Computed values

According to PET-OMat-S (machine-learned potential), Cd3BiSbAs2 (space group P-6m2) has an average volume per atom of 35 A^3/atom.
According to DFT (PBE), ZrTiGe4O12 (space group C2) (+3.6% [001]/[010] shear strain) (remark: doubtful) has a directionally averaged hole effective mass (harmonic mean) of 2.617 m0.
At the DFT-LDA level, Ta3VSe10 (space group Pm) shows an average volume per atom of 26 A^3/atom.
According to DFT (PBE), Ba2SrTi3O9 (space group Amm2) has a directionally averaged hole effective mass (harmonic mean) of 1.324 m0.